Computed values

formula  symmetry  method  ΔH_mix relative to NaCd2InS4 (I-42m) and NaCd2InSe4 (I-42m) [meV atom⁻¹]
InCd2NaSe2S2  Fmm2  HSE06  3.864